DFT results

According to PBE+D3(BJ)+SOC, a 2D sheet of BrCGa (double layer, interlayer rotation 180°, Br at the Ga top site) (remark: doubtful) has a density of states within about 0.2 eV of the Fermi energy of 0.135 states/eV per atom.

According to PW91, a 2D sheet of vanadium(IV) telluride (bilayer, one layer rotated by 180°, Te over deeper-lying Te) has a density of states within about 0.2 eV of the Fermi energy of 0.571 states/eV per atom, a DOS spin polarization near EF of 6.22 % and a largest local magnetic moment (spin contribution) of 1.180 Bohr magnetons.

According to LDA (VWN), a 2D sheet of GePbTe₂Tl₂ has a density of states within about 0.2 eV of the Fermi energy of 0.065 states/eV per atom.

At the optB88-vdW level, a sheet of TiSe2 (two layers, parallel, Se over a deeper Se) shows a density of states within about 0.2 eV of the Fermi energy of 0.211 states/eV per atom and a bilayer binding energy of 0.372 J m⁻².

According to r²SCAN+D3(BJ), a 2D sheet of tantalum disulphide (untwisted bilayer, S over a subsurface S site of the other layer) has a density of states within about 0.2 eV of the Fermi energy of 0.512 states/eV per atom and a bilayer binding energy of 0.452 J m⁻².

At the LDA (VWN) level, a sheet of HfSTe (two layers, parallel, Te over Hf) shows a density of states within about 0.2 eV of the Fermi energy of 0.235 states/eV per atom.

At the DFT-LDA level, a sheet of TaSe2 shows a density of states within about 0.2 eV of the Fermi energy of 0.815 states/eV per atom.

At the LDA (VWN) level, a 2D sheet of SSeV (double layer, interlayer rotation 180°, Se at the V top site) shows a density of states within about 0.2 eV of the Fermi energy of 0.837 states/eV per atom and a largest local magnetic moment (spin contribution) of 0.000 Bohr magnetons.

According to PBE+D3(BJ), a 2D sheet of AsBrV (double layer, 180° relative rotation, As facing a hollow of the other layer) has a density of states within about 0.2 eV of the Fermi energy of 0.642 states/eV per atom, a DOS spin polarization near EF of -23.35 %, a largest local magnetic moment (spin contribution) of 0.759 Bohr magnetons and a bilayer binding energy of 0.575 J m⁻².

According to LDA (VWN), a sheet of PtSeTe (two layers, parallel, Te over Te) has a density of states within about 0.2 eV of the Fermi energy of 0.230 states/eV per atom.

According to r²SCAN+rVV10, a 2D sheet of zirconium(I) chloride (remark: doubtful) has a density of states within about 0.2 eV of the Fermi energy of 0.198 states/eV per atom.

At the DFT-LDA level, a 2D sheet of vanadium(IV) sulfide (parallel-stacked bilayer, S on top of V) shows a density of states within about 0.2 eV of the Fermi energy of 0.947 states/eV per atom and a largest local magnetic moment (spin contribution) of 0.001 Bohr magnetons.

At the PBE+D3(BJ) level, a 2D sheet of InN₂P (2L, θ = 180°, N atop N) shows a density of states within about 0.2 eV of the Fermi energy of 0.212 states/eV per atom and a bilayer binding energy of 0.389 J m⁻².

According to DFT-LDA, a 2D sheet of MgS₃Si (untwisted bilayer, S over a subsurface S site of the other layer) has a density of states within about 0.2 eV of the Fermi energy of 0.324 states/eV per atom.

According to DFT-LDA, a 2D sheet of INNb has a density of states within about 0.2 eV of the Fermi energy of 0.557 states/eV per atom.

At the rev-vdW-DF2 level, a sheet of CrPI shows a density of states within about 0.2 eV of the Fermi energy of 0.646 states/eV per atom, a DOS spin polarization near EF of 99.18 % and a largest local magnetic moment (spin contribution) of 2.298 Bohr magnetons.